DFT results

DFT (LDA) run on Pd₅PbSb (I4/mmm) finished: ΔHf = -0.33 eV atom⁻¹
DFT-r2SCAN run on TlNb₃O₈ (Cmcm) finished: ΔHf = -2.67 eV atom⁻¹
DFT-r2SCAN run on Cu₂FeS₃(001) (Cc) finished: r2SCAN E_ads(H₂O, molecular) = -0.31 eV
DFT-r2SCAN run on KPd₂ (Fd3̄m) finished: B0 = 73 GPa